First-principles data

KZnAl3Ge [Cmcm] was studied in GGA-PBE, where its formation energy equals 0.0 eV per atom.
Within r²SCAN, Mg2NCl [R-3m] is found to have a formation energy of -1.4 eV per atom.
Within r²SCAN, Li2MgSiS4 [Pmn21] is found to have a formation energy of -1.3 eV per atom.
Within r²SCAN, Li6GeSi [Imma] is found to have a formation energy of -0.3 eV per atom.
Within r²SCAN, Ba3Ga3Si2AsO14 [P321] is found to have a formation energy of -2.6 eV per atom.
Within r²SCAN+rVV10, Ta2SiNS4 [P-3m1] is found to have a formation energy of -1.0 eV per atom.
Within r²SCAN, Ba2PdBi4 [Amm2] is found to have a formation energy of -0.7 eV per atom.
Within r²SCAN, ZrIrBi [F-43m] is found to have a formation energy of -0.8 eV per atom.
Within GGA-PBEsol, HfZrN2 [R-3m] is found to have a formation energy of -1.9 eV per atom.
Within r²SCAN, Cr2Ti2CN3 [R-3m] is found to have a formation energy of -1.2 eV per atom.
NaPaKr2Cl6 [P312] was studied in r²SCAN+rVV10, where its formation energy equals -1.8 eV per atom.
Within r²SCAN, CsSb2F7 [C2] is found to have a formation energy of -2.7 eV per atom.